orthorhombic ZnGeN₂, neutral vacant nitrogen site (Va_N) / r2SCAN / change of the net moment by a vacancy 1 μB
LiSr3AlAs2Se2 [P2/m], neutral Se vacancy / r2SCAN / change of the net moment by a vacancy 0.00 μB
BaV2O6 [Pmc21], neutral V vacancy / r2SCAN / change of the net moment by a vacancy 1 μB
Lu7SnW11SbO48 [P1], neutral O vacancy / r2SCAN / change of the net moment by a vacancy 0.00 μB